Computed values

Within r2SCAN ΔSCF, an In atom (neighbours O at 2.00, 2.06 and 2.23 Å; H at 1.83 Å; nearest metal Zn at 3.24 Å; 1.83 Å from the defect) at an O vacancy holding one H (charge +1; as H on metal; the missing O was bonded to 2 In and 1 Zn; nearest metals Zn at 2.1 Å, In at 2.1 Å, In at 2.1 Å, Ga at 3.0 Å and Zn at 3.5 Å) in a-InGaZnO<sub>4</sub> obtained at a quenching rate of 3 K ps⁻¹ (remark: not checked against measurements; a learned potential made the glass; without the cell's charged background, about 0.2 eV higher per unit of positive charge) is found to have a core-level In 3d binding-energy shift (relative to its element's mean in the defect-free film) of 0.45 eV.
the aqueous equilibrium [Fe(C2HO4)(H2O)5]²⁺ ⇌ [Fe(C2O4)(H2O)4]⁺ + H2O + H⁺ (ligand, in any protonation state: oxalate) was studied in ωB97M-V/C-PCM//B3LYP-D4 with no outer waters and a literature proton hydration energy (remark: the same calculation in ωB97M-V/SMD missed its lab check), where its pKa at 25 °C equals -13.9.
polar orthorhombic (Pca21) ZrO<sub>2</sub> with Sr on 3.12% of the cation sites and compensating vacancies on 1.56% of the O sites ((111) film, in-plane biaxial strain -3%, a single quasi-random Zr<sub>31</sub>SrO<sub>63</sub> configuration, best (lowest) unconstrained path found for reversing P in 32 f.u.) was studied in HSE06 on r2SCAN+rVV10 geometries (remark: not checked against measurements; the path passes a structure below both polar states), where its switching barrier equals 22.1 meV per formula unit.
Within a collision-limit estimate on ωB97M(2)//PBE0-D3(BJ), the gas-phase reaction HfEt(NMe2)3 → HfEt(NMe2)2 + NMe2 (remark: not checked against measurements) is found to have a log10 of an upper bound on the high-pressure rate constant in s⁻¹ (200 °C) of -25.7, a log10 of an upper bound on the high-pressure rate constant in s⁻¹ (300 °C) of -17.7 and a log10 of an upper bound on the high-pressure rate constant in s⁻¹ (400 °C) of -12.1.
Within r2SCAN+rVV10, HF on a free-standing WSe<sub>2</sub> monolayer (not dissociated, surface concentration 0.66E14 cm-2) (remark: not checked against measurements) is found to have an adsorption energy (negative if bound) of -0.16 eV.
Within rev-vdW-DF2//r2SCAN+rVV10, the ligand transfer O* + BBr3 → O-BBr2* + Br*, which hands Br to a top Mo atom (originally bonded to 6 O) on α-MoO<sub>3</sub> (010), clean surface (lateral cell area of 1.29 nm²) (remark: not checked against measurements; a higher saddle may lie on the way; the saddle covers only part of the step; the slab may be too thin) is found to have a reverse barrier of 0.19 eV.
Within ωB97M-V//ωB97X-D3(BJ), the gas-phase ion-pair formation e⁻ + SiF4(thf) → SiF4⁻ + THF⁺ + e⁻ (thf: tetrahydrofuran) (remark: not checked against measurements) is found to have a thermochemical threshold energy at 0 K of 9.86 eV.
Within r2SCAN-D4//ωB97X-D3(BJ), the electron-induced cleavage of a free CuCl(C<sub>2</sub>H<sub>4</sub>) molecule into neutral CuCl, the C<sub>2</sub>H<sub>4</sub>⁺ fragment ion and 2 outgoing electrons (remark: not checked against measurements) is found to have a thermochemical threshold energy at 0 K of 12.21 eV.
V_O near the SiO<sub>2</sub>/Si<sub>0.75</sub>Ge<sub>0.25</sub>(110) interface, Si<sub>0.75</sub>Ge<sub>0.25</sub> strained to Si (2.6 Å from interface 2 on the amorphous SiO<sub>2</sub> side, site bound to 2 Si, Fermi energy at the Si<sub>0.75</sub>Ge<sub>0.25</sub> valence band edge, chemical potential from molecular O<sub>2</sub>) was studied in r²SCAN (remark: one site in one model; probably a metastable form; not checked against measurements), where its formation energy (charge +2) equals 6.79 eV and its formation energy (charge +1) equals 7.28 eV.
the gas-phase dissociative electron attachment e⁻ + Ge(allyl)Me3 → GeMe3⁻ + allyl was studied in ωB97M-V//ωB97X-D3(BJ) (remark: not checked against measurements), where its thermochemical threshold energy at 0 K equals 1.56 eV.
Within r²SCAN, Ti<sub>i</sub> migration in zinc-blende gallium arsenide (F-43m, No. 216) (path: the lowest for long-range travel, charge +2) (remark: this method missed its lab check) is found to have a migration barrier at a hydrostatic volume change of -1.5% of 1.396 eV, a migration barrier at a hydrostatic volume change of +1.5% of 1.253 eV, a migration barrier at -2% biaxial strain in the (001) plane in the most favourable orientation of 1.426 eV, a migration barrier at +2% biaxial strain in the (001) plane in the most favourable orientation of 1.187 eV, a migration barrier at -1% strain under uniaxial stress along [110] in the most favourable orientation of 1.339 eV and a migration barrier at +1% strain under uniaxial stress along [110] in the most favourable orientation of 1.283 eV.
Within RPBE ΔSCF on r2SCAN+rVV10 geometries, a surface Ir atom (bonded to 9 Ir, and to C of the adsorbate; 1.2 Å below the adsorbate-free surface's top heavy atom) beside intact adsorbed aniline on Ir(111), with a quarter layer of O in fcc hollows (2×2) (coverage 0.98 per nm²) (remark: its lab check passed, but had no case like this; a bond of the surface opens) is found to have a core-level Ir 4f7/2 binding energy (from the Fermi level, calibrated to one measured line) of 60.39 eV and a core-level Ir 4f7/2 binding-energy shift (relative to the substrate's own line) of -0.41 eV.
Within r2SCAN+rVV10 on rev-vdW-DF2 geometries, an ordered monolayer of the amine C18H39N (R-NH2 → RNH2*, R = octadecyl) on clean Co(0001) (5.44 molecules/nm², 2 per cell) (remark: not checked against measurements; uncertain by about 0.2 μB) is found to have a change in the ferromagnetic slab's spin moment on coating of 0.0 μB per molecule.
Si(100)-(2×1) with one Cl on each dimer atom and adsorbed XeF<sub>2</sub> (coverage 0.85 per nm², reacted: split into Xe (unbound) and 2 × F (on Si), 2 Xe-F bonds opened) was studied in r2SCAN+rVV10 (remark: not checked against measurements; other products may be lower), where its reactive adsorption energy from the gas (negative if exothermic) equals -6.37 eV.
Within HSE06-D3(BJ)//r2SCAN+rVV10, the reaction SiH3CH3(g) → SiH2CH3* + H* (dissociative adsorption; SiH2CH3 goes to the As atom and H to the Si atom) at the two atoms of one dimer (bare Si and bare As) on clean (001) surface of silicon with 2×1 periodicity (2.36 nm² slab cell) (remark: r2SCAN+rVV10 missed its lab check on barriers; its electronic state is in doubt) is found to have an activation barrier (from the adsorbed state) of 0.71 eV, a transition-state energy (relative to the separated reactants) of 0.07 eV and a reverse barrier of 1.59 eV.
molybdenum tetraiodide (Cmc2<sub>1</sub>, No. 36) was studied in rev-vdW-DF2 (remark: open d shells are described poorly without a U), where its highest phonon frequency, without LO-TO splitting equals 236 cm-1, its zero-point energy equals 0.019 eV/atom and its vibrational entropy at 298 K per mole of formula units equals 233.0 J/(mol K).